Calculated properties

## cluster of 4 Sn atoms on a MoSe$_{2}$ monolayer, lowest-energy 3D or upright configuration
r²SCAN+rVV10 results
remark: the heaped form may be barely stable, or a saddle
minimum Sn-Sn interatomic distance in the cluster: 2.70 Å
shortest adsorbate–Se(surface) distance: 2.68 Å
net atomic charge summed over the cluster, Bader method: 0.47 e
Σm_Hirshfeld over the cluster atoms (spin only): 0.0 μ_B
binding energy of the cluster to the surface, relative to the free cluster in the same frozen geometry (positive if bound): 1.52 eV